## wurtzite ZnO [P63mc], interstitial B, charge +3
HSE results
distance r(B–O) to the nearest O (counting atoms neighbouring B or its initial position): 1.38 Å
d(B–O) for the 2nd–3rd closest O neighboring B or its starting site: 1.39 Å
distance r(B–Zn) to the nearest Zn (counting atoms neighbouring B or its initial position): 2.27 Å
distance r(B–Zn) to the 2nd nearest of the Zn atoms adjacent to B or to its site before relaxation: 2.49 Å
boron–zinc separation (3rd closest Zn atom neighbouring B or its initial position): 2.62 Å